Computed values

ωB97X-D3(BJ) run on gaseous Pt(MeCp)Me2(NH2), name: amidodimethyl(methylcyclopentadienyl)platinum finished: MeCp-Pt-N angle = 124 degrees